Crystal; Space group; System; Functional; Remark; Result
GeSeTe; No. 5; neutral selenium monovacancy, 36 atoms per supercell, pure elements as reference; optPBE-vdW; doubtful: it includes the strain energy of another functional's geometry; E_f 0.90 eV
BaAs3; No. 12; -; r2SCAN meta-GGA; -; B_0 39 GPa
VW3Ir4; No. 44; -; DFT (PBEsol); -; volume 14.6 Å^3/atom
TaIrSi; F-43m; Ge substituting for Si, 1 in 16; HSE06 hybrid DFT; -; "theoretical largest gap near E_F 1.443 eV; theoretical HOMO-LUMO gap 1.443 eV"
RbHS(11-20); No. 160; 12.9 Å thick film; r2SCAN meta-GGA; -; E_surf 0.21 J/m2
AsTe2(0001); No. 164; 10.9 Å thick film; HISS; -; electron work function 5.47 eV
ordered Sn0.5Ge0.25Si0.25(10-10); No. 164; 11.0 Å film with H-terminated surfaces; DFT (PBEsol); -; "density of states N(E) averaged over approximately E_F ± 0.2 eV 0.047 states/eV per atom; surface formation energy with respect to the bulk and H2 molecules 0.103 J/m2"
Ag6InAl; R-3; (11-20) surface, 3.8 Å film; r2SCAN meta-GGA; -; "mean nearest-neighbor separation 2.676 Å; film thickness measured between the outermost atomic centers 2.822 Å; smallest interatomic separation 2.620 Å"
PdAu2Cu4Sn5; P3m1; Ni substituting for Cu (site 1 of 4), 1 in 12; DFT (PBEsol); -; density of states N(E) averaged over approximately E_F ± 0.4 eV 0.415 states/eV per atom
LaNiBN; No. 129; -; r2SCAN meta-GGA; -; formation energy from the elements -1.07 eV per atom
Hf3Ti2Se10; C2/m; sheet, 2 layers; HISS; -; theoretical band-gap energy 0.97 eV
Ta4NbMo3; No. 47; -; r2SCAN meta-GGA; -; density of states N(E) averaged over approximately E_F ± 0.4 eV 0.920 states/eV per atom